Calculations on a rock-salt MgS(001) slab (7.8 Å film) with HSE06@PBE yield a CBM depth below vacuum of 2.39 eV. Calculations on an AgNaH2F4(010) slab (space group C2/m) (7.0 Å film) with PBEsol yield a CBM depth below vacuum of 3.13 eV. With revPBE+D3(BJ), we obtain for a HgK2O2(100) slab (space group I4/mmm) (3.9 Å film) a CBM depth below vacuum of 0.82 eV. Calculations on a (111)-oriented film of SrH2 (about 10 Å thick, with Cl for the outermost H) with HSE06 yield a CBM depth below vacuum of 4.00 eV. With LDA, we obtain for a two-dimensional (2D) nanosheet of Sb2S3 (space group Pnma) (2 layers) a CBM depth below vacuum of 4.48 eV. Calculations on a (11-20)-oriented film of Y2CSe (about 7 Å thick (on the ordered crystal's own axes), with Te for the outermost Se) with PBE yield a CBM depth below vacuum of 2.94 eV. Calculations on a CdMgS2(11-20) slab (space group P3m1) (8.2 Å film) with PBEsol yield a CBM depth below vacuum of 3.70 eV. With PBEsol, we obtain for a sheet of BiInS3 (remark: doubtful) a CBM depth below vacuum of 4.78 eV.